DFT results

CrPd₂Rh [No. 123], in the CrNi₂Rh lattice; DFT (r2SCAN); magnetic moment 0.54 μB per atom